Calculated properties

[DFT (r2SCAN)] Ag-Au-Zn compound Ag₄AuZn₃ (Pmm2, no. 25): partial DOS of Ag 4d states at EF per eV and Ag atom = 0.040, partial DOS of Au 5d states at EF per eV and Au atom = 0.067, partial DOS of Zn 3d states at EF per eV and Zn atom = 0.004
[DFT (r2SCAN)] NbW2Fe9 (R-3m): partial DOS of Nb 4d states at EF per eV and Nb atom = 1.37, partial DOS of W 5d states at EF per eV and W atom = 0.92, partial DOS of Fe 3d states at EF per eV and Fe atom = 0.68
[DFT (r2SCAN)] Pd-Ag-Zn compound PdAgZn₂ (P4/mmm, no. 123): partial DOS of Pd 4d states at EF per eV and Pd atom = 0.22, partial DOS of Ag 4d states at EF per eV and Ag atom = 0.041, partial DOS of Zn 3d states at EF per eV and Zn atom = 0.006
[DFT (r2SCAN)] Zr₄C₂BiSb (P6̄m2, no. 187): partial DOS of Zr 4d states at EF per eV and Zr atom = 0.59, partial DOS of C 2p states at EF per eV and C atom = 0.078, partial DOS of Bi 6s states at EF per eV and Bi atom = 0.023, partial DOS of Bi 6p states at EF per eV and Bi atom = 0.46, partial DOS of Sb 5s states at EF per eV and Sb atom = 0.015, partial DOS of Sb 5p states at EF per eV and Sb atom = 0.64
[DFT (r2SCAN)] Sc-Nb compound ScNb₅ (Cmmm, no. 65): partial DOS of Sc 3d states at EF per eV and Sc atom = 1.22, partial DOS of Nb 4d states at EF per eV and Nb atom = 1.23
[DFT (r2SCAN)] Y₂AlSnC (yttrium aluminum tin carbide) (P4/mmm, no. 123): partial DOS of Y 4d states at EF per eV and Y atom = 0.66, partial DOS of Al 3p states at EF per eV and Al atom = 0.26, partial DOS of Sn 5s states at EF per eV and Sn atom = 0.064, partial DOS of Sn 5p states at EF per eV and Sn atom = 0.34, partial DOS of C 2p states at EF per eV and C atom = 0.19
[r2SCAN+rVV10] AuTa₂Se₆ (gold tantalum selenide) (C2/m, no. 12): partial DOS of Au 5d states at EF per eV and Au atom = 0.29, partial DOS of Ta 5d states at EF per eV and Ta atom = 0.43, partial DOS of Se 4p states at EF per eV and Se atom = 0.24
[DFT (r2SCAN)] YPt6Ga4 (P-6m2): partial DOS of Y 4d states at EF per eV and Y atom = 0.68, partial DOS of Pt 5d states at EF per eV and Pt atom = 0.35, partial DOS of Ga 4s states at EF per eV and Ga atom = 0.066, partial DOS of Ga 4p states at EF per eV and Ga atom = 0.32
[DFT (r2SCAN)] Au10Zn6Ga (P-31m): partial DOS of Au 5d states at EF per eV and Au atom = 0.078, partial DOS of Zn 3d states at EF per eV and Zn atom = 0.005, partial DOS of Ga 4s states at EF per eV and Ga atom = 0.087, partial DOS of Ga 4p states at EF per eV and Ga atom = 0.53
[DFT (r2SCAN)] Y-Pt-Sn compound YPtSn₃ (Cmmm, no. 65): partial DOS of Y 4d states at EF per eV and Y atom = 0.50, partial DOS of Pt 5d states at EF per eV and Pt atom = 0.14, partial DOS of Sn 5s states at EF per eV and Sn atom = 0.045, partial DOS of Sn 5p states at EF per eV and Sn atom = 0.16
[DFT (r2SCAN)] Hf-Fe-Ni compound Hf₂FeNi₉ (P4/mmm, no. 123): partial DOS of Hf 5d states at EF per eV and Hf atom = 0.093, partial DOS of Fe 3d states at EF per eV and Fe atom = 0.11, partial DOS of Ni 3d states at EF per eV and Ni atom = 0.34
[r2SCAN+rVV10] NdYb₃S₆ (neodymium ytterbium sulfide) (P2₁/m, no. 11): partial DOS of Nd 5d states at EF per eV and Nd atom = 0.030, partial DOS of Yb 5d states at EF per eV and Yb atom = 0.032, partial DOS of Yb 4f states at EF per eV and Yb atom = 1.33, partial DOS of S 3p states at EF per eV and S atom = 0.20
[r2SCAN+rVV10] Y₂InTe₄ (yttrium indium telluride) (Fd3̄m, no. 227): partial DOS of Y 4d states at EF per eV and Y atom = 0.38, partial DOS of In 5s states at EF per eV and In atom = 0.68, partial DOS of In 5p states at EF per eV and In atom = 0.12, partial DOS of Te 5s states at EF per eV and Te atom = 0.036, partial DOS of Te 5p states at EF per eV and Te atom = 0.16
[DFT (r2SCAN)] Ta-Au-Zn compound TaAuZn₂ (P4mm, no. 99): partial DOS of Ta 5d states at EF per eV and Ta atom = 0.58, partial DOS of Au 5d states at EF per eV and Au atom = 0.091, partial DOS of Zn 3d states at EF per eV and Zn atom = 0.007
[DFT (r2SCAN)] rhombohedral Ni₃Se₂: partial DOS of Ni 3d states at EF per eV and Ni atom = 0.52, partial DOS of Se 4p states at EF per eV and Se atom = 0.23
[DFT (r2SCAN)] Hf2IrAl3 (P63/mmc): partial DOS of Hf 5d states at EF per eV and Hf atom = 0.95, partial DOS of Ir 5d states at EF per eV and Ir atom = 0.64, partial DOS of Al 3p states at EF per eV and Al atom = 0.15
[DFT (r2SCAN)] Yb-Rh-In compound YbRhIn (Pnma, no. 62): partial DOS of Yb 5d states at EF per eV and Yb atom = 0.35, partial DOS of Yb 4f states at EF per eV and Yb atom = 1.38, partial DOS of Rh 4d states at EF per eV and Rh atom = 0.50, partial DOS of In 5s states at EF per eV and In atom = 0.054, partial DOS of In 5p states at EF per eV and In atom = 0.45
[DFT (r2SCAN)] Ta-Ru-Rh-Cu compound TaRuRhCu (F4̄3m, no. 216): partial DOS of Ta 5d states at EF per eV and Ta atom = 0.59, partial DOS of Ru 4d states at EF per eV and Ru atom = 1.31, partial DOS of Rh 4d states at EF per eV and Rh atom = 0.79, partial DOS of Cu 3d states at EF per eV and Cu atom = 0.56
[DFT (r2SCAN)] Sc-V-Ru compound ScVRu₂ (Fm3̄m, no. 225): partial DOS of Sc 3d states at EF per eV and Sc atom = 0.065, partial DOS of V 3d states at EF per eV and V atom = 0.33, partial DOS of Ru 4d states at EF per eV and Ru atom = 0.13
[DFT (r2SCAN)] LaIrPdGa2 (P4/nmm): partial DOS of La 5d states at EF per eV and La atom = 0.99, partial DOS of La 4f states at EF per eV and La atom = 0.12, partial DOS of Ir 5d states at EF per eV and Ir atom = 0.61, partial DOS of Pd 4d states at EF per eV and Pd atom = 0.35, partial DOS of Ga 4s states at EF per eV and Ga atom = 0.068, partial DOS of Ga 4p states at EF per eV and Ga atom = 0.66
[DFT (r2SCAN)] CaNi4Cu (F-43m): partial DOS of Ca 3d states at EF per eV and Ca atom = 0.29, partial DOS of Ni 3d states at EF per eV and Ni atom = 0.84, partial DOS of Cu 3d states at EF per eV and Cu atom = 0.090
[r2SCAN+U] Ba₂ZnFeO₆ (barium zinc iron oxide) (Fm3̄m, no. 225): partial DOS of Ba 5d states at EF per eV and Ba atom = 0.037, partial DOS of Zn 3d states at EF per eV and Zn atom = 0.082, partial DOS of Fe 3d states at EF per eV and Fe atom = 0.055, partial DOS of O 2p states at EF per eV and O atom = 0.89
[DFT (r2SCAN)] SrPdPtSi₂ (strontium palladium platinum silicide) (I4̄m2, no. 119): partial DOS of Sr 4d states at EF per eV and Sr atom = 0.46, partial DOS of Pd 4d states at EF per eV and Pd atom = 0.35, partial DOS of Pt 5d states at EF per eV and Pt atom = 0.45, partial DOS of Si 3p states at EF per eV and Si atom = 0.48
[DFT (r2SCAN)] Rh-Pd-Ga compound RhPdGa₂ (P4/mmm, no. 123): partial DOS of Rh 4d states at EF per eV and Rh atom = 0.52, partial DOS of Pd 4d states at EF per eV and Pd atom = 0.22, partial DOS of Ga 4s states at EF per eV and Ga atom = 0.13, partial DOS of Ga 4p states at EF per eV and Ga atom = 0.20